a collision-limit estimate on CCSD(T)//PBE0-D3(BJ) with Lindemann falloff gives the gas-phase reaction Nb(CH3)3Cl2 → Nb(CH3)2Cl2 + CH3 (remark: not checked against measurements) a log10 of the upper-bound rate coefficient in s⁻¹ (300 °C, 100 Pa N2 buffer gas) of 1.4.

a collision-limit estimate on CCSD(T)//PBE0-D3(BJ) with Lindemann falloff gives the gas-phase reaction Al(CH3CH(CH3)O)(C2H5)2 → Al(C2H5)2 + CH3CH(CH3)O (remark: not checked against measurements) a log10 of the upper-bound rate coefficient in s⁻¹ (300 °C, 100 Pa N2 buffer gas) of -25.7.

a collision-limit estimate on CCSD(T)//PBE0-D3(BJ) with Lindemann falloff gives the gas-phase reaction AlF → Al + F (remark: not checked against measurements) a log10 of the upper-bound rate coefficient in s⁻¹ (300 °C, 100 Pa N2 buffer gas) of -53.7.

a collision-limit estimate on r2SCAN-D4//PBE0-D3(BJ) with Lindemann falloff gives the gas-phase reaction (CH3)3CNH2 → CH3C(CH3)CH3 + NH2 (remark: not checked against measurements) a log10 of the upper-bound rate coefficient in s⁻¹ (300 °C, 100 Pa N2 buffer gas) of -9.3.

a collision-limit estimate on CCSD(T)//PBE0-D3(BJ) with Lindemann falloff predicts that the gas-phase reaction AlBrCl2 → AlBrCl + Cl (remark: not checked against measurements) has a log10 of the upper-bound rate coefficient in s⁻¹ (300 °C, 100 Pa N2 buffer gas) of -29.3.

a collision-limit estimate on ωB97M(2)//PBE0-D3(BJ) with Lindemann falloff gives the gas-phase reaction Si(CH3)3(N(C(CH3)(NCH3))(CH3)) → Si(CH3)3(NC(CH3)(NCH3)) + CH3 (remark: not checked against measurements; a species has a lower, rearranged form) a log10 of the upper-bound rate coefficient in s⁻¹ (300 °C, 100 Pa N2 buffer gas) of -11.5.

a collision-limit estimate on CCSD(T)//PBE0-D3(BJ) with Lindemann falloff gives the gas-phase reaction Al(C2H5)2Br → Al(C2H5)Br + C2H5 (remark: not checked against measurements) a log10 of the upper-bound rate coefficient in s⁻¹ (300 °C, 100 Pa N2 buffer gas) of -8.9.

a collision-limit estimate on PBE0-D3(BJ) with Lindemann falloff gives the gas-phase reaction SiH2(CH3)2 → SiH(CH3)2 + H (remark: not checked against measurements) a log10 of the upper-bound rate coefficient in s⁻¹ (300 °C, 100 Pa N2 buffer gas) of -16.6.

a collision-limit estimate on r2SCAN-D4//PBE0-D3(BJ) with Lindemann falloff gives the gas-phase reaction Pt(MeCp)(CH3)3 → Pt(CH3)3 + MeCp (remark: not checked against measurements) a log10 of the upper-bound rate coefficient in s⁻¹ (300 °C, 100 Pa N2 buffer gas) of -3.7.

a collision-limit estimate on ωB97M(2)//PBE0-D3(BJ) with Lindemann falloff predicts that the gas-phase reaction Al(C2H5)2(CH3) → Al(C2H5)(CH3) + C2H5 (remark: not checked against measurements) has a log10 of the upper-bound rate coefficient in s⁻¹ (300 °C, 100 Pa N2 buffer gas) of -10.1.

a collision-limit estimate on PBE0-D3(BJ) with Lindemann falloff gives the gas-phase reaction Al(CH3CH(CH2)CH3)2(acac) → Al(CH3CH(CH2)CH3)(CH3CHCH2)(acac) + CH3 (acac: acetylacetonate) (remark: not checked against measurements) a log10 of the upper-bound rate coefficient in s⁻¹ (300 °C, 100 Pa N2 buffer gas) of -10.2.

a collision-limit estimate on ωB97M-V//PBE0-D3(BJ) with Lindemann falloff predicts that the gas-phase reaction CH2ICHO → CH2CHO + I (remark: not checked against measurements) has a log10 of the upper-bound rate coefficient in s⁻¹ (300 °C, 100 Pa N2 buffer gas) of -2.9.

a collision-limit estimate on r2SCAN-D4//PBE0-D3(BJ) with Lindemann falloff predicts that the gas-phase reaction Al(N(CH3)2)2I → Al(N(CH3)2)I + N(CH3)2 (remark: not checked against measurements) has a log10 of the upper-bound rate coefficient in s⁻¹ (300 °C, 100 Pa N2 buffer gas) of -10.9.

transition-state theory on ωB97M-V//PBE0-D3(BJ) with Lindemann falloff gives the gas-phase reaction Al(CH3)ClF → AlF + CH3Cl (remark: this method missed its lab check on main-group rates; the program warned about an electronic state; a bond opens before this saddle, over an unknown barrier) a log10 of the upper-bound rate coefficient in s⁻¹ (300 °C, 100 Pa N2 buffer gas) of -26.2.

a collision-limit estimate on PBE0-D3(BJ) with Lindemann falloff predicts that the gas-phase reaction SiCl3CH3 → CH3 + SiCl3 (remark: not checked against measurements) has a log10 of the upper-bound rate coefficient in s⁻¹ (300 °C, 100 Pa N2 buffer gas) of -16.0.

a collision-limit estimate on PBE0-D3(BJ) with Lindemann falloff gives the gas-phase reaction dmbd → CH3C(CH2)CCH2 + CH3 (dmbd: 2,3-dimethylbutadiene) (remark: not checked against measurements) a log10 of the upper-bound rate coefficient in s⁻¹ (300 °C, 100 Pa N2 buffer gas) of -13.5.